Computed values

| Crystal | Symmetry | Case | Method | Remark | Result |
|---|---|---|---|---|---|
| SrMg2As2 | P-3m1 | Mn on Mg's site, in the growth that favours it most | r²SCAN+rVV10 with HSE06 band edges | further charges may be stable | formation energy with Fermi level at valence band top (charge +2) 0.74 eV; formation energy with Fermi level at valence band top (charge +1) 0.27 eV; formation energy with Fermi level at valence band top (charge 0) 0.19 eV |
| palmierite-type barium phosphate | - | interstitial Li, defect formation energy minimized over growth conditions | r²SCAN with HSE06 band edges | further charges may be stable | formation energy with Fermi level at valence band top (charge +1) -3.07 eV; formation energy with Fermi level at valence band top (charge 0) 3.17 eV |
| AgZn2GaSe4 | #121 | Mn on the Zn site, defect formation energy minimized over growth conditions | r²SCAN with HSE06 band edges | further charges may be stable | formation energy with Fermi level at valence band top (charge +2) 0.65 eV; formation energy with Fermi level at valence band top (charge +1) 0.16 eV; formation energy with Fermi level at valence band top (charge 0) -0.01 eV |
| Ta2O5 (tantalum pentoxide) | #8 | Nb on the Ta site, lattice site 2a (0.48 0 0.45), growth environment most favourable for its incorporation | r²SCAN with HSE06 band edges | further charges may be stable | formation energy with Fermi level at valence band top (charge 0) 1.89 eV; formation energy with Fermi level at valence band top (charge -1) 6.11 eV; formation energy with Fermi level at valence band top (charge -2) 11.22 eV |